DFT results

La2Ni4InSb3 (P-4m2) by DFT-HSE06 -> computed E_g 0.00 eV
Rb6ZnS4 (P6_3mc) by DFT-HSE06 -> computed E_g 2.75 eV
Cs2RbPbF6 (R-3m) by DFT-r2SCAN -> computed E_g 1.72 eV
Ag6ReCl12 (R-3) by DFT-HSE06 -> computed E_g 0.00 eV
Ti2V(PO4)3 (R-3c) by DFT-HSE06 -> computed E_g 0.41 eV
ordered K0.5Na0.5BaBO3 (C2/m) by DFT-r2SCAN -> computed E_g 4.02 eV
EuBi3O4Cl3 (I4mm) by DFT-HSE06 -> computed E_g 0.00 eV
Ba3AlP3 (Cmce) by DFT-HSE06 -> computed E_g 1.32 eV
Tl2YAcSe4 (P2/m) by r2SCAN+rVV10 -> computed E_g 1.61 eV
Rb2BaIrO5 (Immm) by DFT-HSE06 -> computed E_g 1.91 eV
V2O2F3 (Cc) by DFT-HSE06 -> computed E_g 2.11 eV
Ti2Ni2AlSb (I-42d) by DFT-HSE06 -> computed E_g 0.79 eV
Ba2UNbO6 (C2/m) by DFT-HSE06 -> computed E_g 0.41 eV
Bi2CoO3(SO4) (Pbcm) by DFT-HSE06 -> computed E_g 3.92 eV
Sr4PtTi3O12 (P4/m) by DFT-HSE06 -> computed E_g 2.70 eV
CrIrPt2 (P4/mmm) by DFT-r2SCAN -> computed E_g 0.00 eV